Within r2SCAN, a neutral interstitial He atom (He_i) in Ba3SiO5 [P-43m] (supercell size: 36 atoms) (remark: doubtful: the cells may differ in a second way, such as a distortion that only some of them made, so their differences needn't come from the stated change) is found to have a calculated widest gap near the Fermi level of 3.724 eV and a calculated gap between filled and empty levels of 3.724 eV.